First-principles data

Task: estimate the HSE06 result for CsNa7S20 (Pm).
Answer: atomic volume 25 A^3/atom

Task: estimate the r2SCAN result for Ti5Mn4 (I4/mmm).
Answer: density 6.00 g/cc, energy above the lowest-energy combination of other phases 9 meV atom⁻¹, E_coh 4.14 eV per atom and DOS at EF 0.80 per eV per atom

Q: What does r2SCAN give for K2Cd4MnO4(ClO4)(OH)8 (P1)?
A: The atomic volume is 13 A^3/atom.

Q: What does r2SCAN+U give for hausmannite (Mn3O4)?
A: The rigidity modulus is 50 GPa and the modulus of elasticity is 133 GPa.

Q: What does r2SCAN give for Mo4CrFe3Si4 (Pm)?
A: The atomic volume is 13 A^3/atom.

Q: What does r2SCAN give for the (10-12) surface of Sc2Ni3Si (P63/mmc) (no spin)?
A: The work function Φ is 3.1 eV.

Experiment gives K2TiSi3O9 (P63/m) a formation enthalpy of -4395.1 kJ/mol (wadeite, 298 K, drop-solution calorimetry).
Q: What does r2SCAN give for K2TiSi3O9 (P63/m)?
A: The formation energy from the elements is -3.0 eV per atom.

Task: estimate the r2SCAN+rVV10 result for ScWAs3 (Pbcm).
Answer: density 8.26 g/cc, energy above the lowest-energy combination of other phases 178 meV atom⁻¹, E_coh 4.88 eV per atom and DOS at EF 0.35 per eV per atom